First-principles data

When MnPtCu2 [I4/mmm] is calculated with vdW-DF-cx, the DOS within ~0.2 eV of EF is 0.421 states/eV per atom, the mean Fermi velocity ⟨vF⟩ is 5.804 10⁵ m/s, the spin polarization around the Fermi energy is -16.19 % and the highest spin moment of any atom is 3.655 Bohr magnetons.

When In2SnBi2 [C2/m] (+1% biaxial strain in the (100) plane) is calculated with rev-vdW-DF2, the average in-plane stress (tensile positive) is 0.460 GPa.

When CsCl-type ruthenium aluminide ((110) plane strained biaxially by -1%) is calculated with r2SCAN-L, the DOS within ~0.2 eV of EF is 0.796 states/eV per atom, the mean Fermi velocity ⟨vF⟩ is 5.501 10⁵ m/s, the strain energy is 3.547 meV atom⁻¹ and the average in-plane stress (tensile positive) is -4.231 GPa.

When hexagonal ScHf2N [P63/mmc, no. 194] (with the lattice vectors of Hf2InN) is calculated with r2SCAN (remark: without LO-TO splitting), the highest Γ-point phonon frequency is 494 cm-1.

When half-Heusler TiPtGe [F-43m] is calculated with LDA, the volume per atom is 16.9 Å³/atom.

We ran LDA on MnNi7 [Fm-3m] and found that its net magnetization is 0.93 μB per atom.

We ran HSE06 on rhombohedral ordered CdSe0.8Te0.2 [R3m, no. 160] and found that its volume per atom is 30.2 Å³/atom.

When tetragonal Y2BaO2 [I4/mmm, no. 139] is calculated with HISS, the volume per atom is 29.1 Å³/atom.

When hexagonal diamond silicon [P63/mmc, no. 194] ((10-10) plane strained biaxially by +1.5%) is calculated with WC (remark: doubtful: the gap is so narrow that the bands may be crossed or inverted), the calculated lowest direct bandgap is 0.900 eV. Measurements on unstrained Si (phase not stated) find a smallest direct gap of 3.4 eV (4.2 K, at the Γ point).

When Cu2GaBS4 [I-4] (+4.5% uniaxial strain along [100], other dimensions held) is calculated with r2SCAN, the calculated E_gap is 1.91 eV.

When tetragonal ordered Hg0.125Cd0.125Zn0.75Se [P-42m, no. 111] is calculated with mBJ, the calculated lowest direct bandgap is 2.121 eV.

When trigonal W2TiCN2 [P3m1, no. 156] is calculated with HSE06, the calculated E_gap is 0.00 eV.

We ran LDA on orthorhombic Zr2CN [Pmmn, no. 59] and found that its volume per atom is 12.1 Å³/atom.

When monoclinic Nb3SeTe8 [C2/m, no. 12] is calculated with rVV10, the volume per atom is 29.0 Å³/atom.

When monoclinic KSeO2H [P21/m, no. 11] is calculated with SevenNet-0 (machine-learned potential), the volume per atom is 18.1 Å³/atom.

We ran r2SCAN on hexagonal BaSrNI [P-6m2, no. 187] and found that its volume per atom is 29.4 Å³/atom.

When NbGa [Cmcm] (-0.5% biaxial strain in the (010) plane) is calculated with HSE06, the calculated E_gap is 0.00 eV.

When hexagonal RhScMg [P-62m, no. 189] is calculated with PBEsol, the wavenumber of the lowest-lying optical phonon at the Brillouin zone centre (negative if imaginary) is 77.74 cm-1, the phonon resistivity ρph perpendicular to c at T = 300 K is 54.31 μΩ cm, the c-axis resistivity due to electron-phonon scattering at 300 K is 54.03 μΩ cm, the electron-phonon coupling parameter is 0.508 and the electronic MFP λe (T = 300 K) is 3.598 nm.

We ran r2SCAN+rVV10 on TiZr2Si2 [P4/mbm] and found that its volume per atom is 17.6 Å³/atom.

When orthorhombic Zn3Pd6Mo2Cr [Cmmm, no. 65] is calculated with r2SCAN (remark: not the ground state), the theoretical density is 10.30 g/cm^3, the mean nearest-neighbour distance is 2.626 angstrom, the unit-cell parameter a is 3.939 angstrom, the lattice constant b is 11.95 angstrom, the length of lattice vector c is 7.390 angstrom and the mean Pd-site bond distance (CN = 12) is 2.741 angstrom.

We ran optB88-vdW on rhombohedral Zn2CdBe2Se5 [R3m, no. 160] and found that its hole effective mass mh* harmonically averaged over directions is 0.433 m_e.

We ran TM on SrLa2YRu [P4/mmm] and found that its DOS within ~0.2 eV of EF is 1.092 states/eV per atom.

When tetragonal InGeS [P4/nmm, no. 129] (with the lattice vectors of YGeS) is calculated with HSE06, the calculated E_gap is 0.00 eV.

We ran r2SCAN on rhombohedral Zr2Mg3 [R-3m, no. 166] ((0001) plane strained biaxially by +3%) and found that its wavenumber of the lowest-lying optical phonon at the Brillouin zone centre (negative if imaginary) is 66.51 cm-1.

When orthorhombic BeGePAs [I212121, no. 24] is calculated with PBEsol, the electron effective mass m* is 0.31 m_e.

When Hf3MoZr2C2N4 [Amm2] is calculated with PBEsol, the heat of formation is -1.35 eV/atom.

We ran rVV10 on monoclinic AlNiF6 [C2/m, no. 12] and found that its heat of formation is -2.61 eV/atom.

When NaIn2GaBr4 [P2/m] is calculated with r2SCAN, the theoretical density is 4.115 g/cm^3, the mean nearest-neighbour distance is 3.114 angstrom, the unit-cell parameter a is 7.734 angstrom, the lattice constant b is 4.435 angstrom, the length of lattice vector c is 7.968 angstrom and the angle between the a and c axes of the conventional cell is 108.6 degrees.

When orthorhombic ordered AgGe0.5Si0.5S2 [Fmm2, no. 42] is calculated with r2SCAN, the heat of formation is -0.40 eV/atom.

We ran PBEsol on hexagonal Ag3SrSi2 [P6/mmm, no. 191] and found that its heat of formation is -0.11 eV/atom.

When trigonal WTa5 [P-3m1, no. 164] (pressurized to 4 GPa) is calculated with SevenNet-l3i5 (machine-learned potential), the wavenumber of the lowest-lying optical phonon at the Brillouin zone centre (negative if imaginary) is 83.62 cm-1.

When hexagonal ZnBaOTe [P63mc, no. 186] is calculated with SCAN+rVV10, the calculated E_gap is 2.37 eV.